Q: What does r²SCAN+U give for trigonal PuTlNaF6 (P-31c)?
A: The n(Pu 5f) per atom summed over filled states is 4.6, the DOS-weighted average of E − E_VBM over occupied Pu 5f states is -1.20 eV, the n(F 2p) per atom summed over filled states is 5.5 and the DOS-weighted average of E − E_VBM over occupied F 2p states is -3.07 eV.

Task: estimate the DFT-r2SCAN result for CaIn2Si2O8 (P21/c).
Answer: n(In 5s) per atom summed over filled states 0.5, DOS-weighted average of E − E_VBM over occupied In 5s states -5.00 eV, n(In 5p) per atom summed over filled states 0.7, DOS-weighted average of E − E_VBM over occupied In 5p states -3.11 eV, n(Si 3p) per atom summed over filled states 0.9 and DOS-weighted average of E − E_VBM over occupied Si 3p states -3.48 eV

Q: What does DFT-r2SCAN give for tetragonal Pt3MgY2Ge4 (P-4m2)?
A: The n(Ge 4p) per atom summed over filled states is 3.1 and the DOS-weighted average of E − EF over occupied Ge 4p states is -3.63 eV.

Task: estimate the DFT-r2SCAN result for orthorhombic Au6Ag5Mg (Cmmm).
Answer: n(Ag 4d) per atom summed over filled states 9.9, DOS-weighted average of E − EF over occupied Ag 4d states -4.73 eV, n(Au 5d) per atom summed over filled states 9.8 and DOS-weighted average of E − EF over occupied Au 5d states -4.50 eV

Q: What does r²SCAN+U give for tetragonal CuRb2Cl2F2 (I4/mmm)?
A: The n(Rb 4p) per atom summed over filled states is 6.0, the DOS-weighted average of E − E_VBM over occupied Rb 4p states is -8.06 eV, the n(Cu 3d) per atom summed over filled states is 9.2, the DOS-weighted average of E − E_VBM over occupied Cu 3d states is -3.17 eV, the n(Cl 3p) per atom summed over filled states is 5.7 and the DOS-weighted average of E − E_VBM over occupied Cl 3p states is -1.29 eV.

Task: estimate the DFT-r2SCAN result for tetragonal Ru5VSc2Si2 (P4/mbm).
Answer: n(Sc 3d) per atom summed over filled states 1.8, DOS-weighted average of E − EF over occupied Sc 3d states -2.07 eV, n(V 3d) per atom summed over filled states 3.7, DOS-weighted average of E − EF over occupied V 3d states -2.26 eV, n(Ru 4d) per atom summed over filled states 7.5 and DOS-weighted average of E − EF over occupied Ru 4d states -2.51 eV

Task: estimate the DFT-r2SCAN result for Co7Ni5 (Pmm2).
Answer: n(Co 3d) per atom summed over filled states 7.7, DOS-weighted average of E − EF over occupied Co 3d states -2.94 eV, n(Ni 3d) per atom summed over filled states 8.8 and DOS-weighted average of E − EF over occupied Ni 3d states -2.37 eV

Task: estimate the DFT-r2SCAN result for trigonal Ga2Co3Mn (P-3m1).
Answer: n(Ga 4p) per atom summed over filled states 2.5 and DOS-weighted average of E − EF over occupied Ga 4p states -4.02 eV

Task: estimate the DFT-r2SCAN result for monoclinic InLiGe2O6 (C2/c).
Answer: n(Ge 4p) per atom summed over filled states 1.0, DOS-weighted average of E − E_VBM over occupied Ge 4p states -3.83 eV, n(O 2p) per atom summed over filled states 5.0 and DOS-weighted average of E − E_VBM over occupied O 2p states -2.08 eV

Q: What does r²SCAN+U give for monoclinic PuBaLiO5 (C2/c)?
A: The n(Ba 5p) per atom summed over filled states is 5.9, the DOS-weighted average of E − E_VBM over occupied Ba 5p states is -10.33 eV, the n(Pu 6d) per atom summed over filled states is 1.7, the DOS-weighted average of E − E_VBM over occupied Pu 6d states is -3.18 eV, the n(Pu 5f) per atom summed over filled states is 4.7 and the DOS-weighted average of E − E_VBM over occupied Pu 5f states is -1.85 eV.

Q: What does r²SCAN+U give for Mn3CrP6Te2O24 (P1)?
A: The n(Mn 3d) per atom summed over filled states is 5.1, the DOS-weighted average of E − E_VBM over occupied Mn 3d states is -2.83 eV, the n(Cr 3d) per atom summed over filled states is 4.0, the DOS-weighted average of E − E_VBM over occupied Cr 3d states is -2.36 eV, the n(P 3p) per atom summed over filled states is 1.0 and the DOS-weighted average of E − E_VBM over occupied P 3p states is -6.10 eV.

Q: What does DFT-r2SCAN give for monoclinic Fe2Zr2Sc3 (C2/m)?
A: The n(Sc 3d) per atom summed over filled states is 1.9, the DOS-weighted average of E − EF over occupied Sc 3d states is -1.28 eV, the n(Zr 4d) per atom summed over filled states is 3.2, the DOS-weighted average of E − EF over occupied Zr 4d states is -1.52 eV, the n(Fe 3d) per atom summed over filled states is 6.9 and the DOS-weighted average of E − EF over occupied Fe 3d states is -2.00 eV.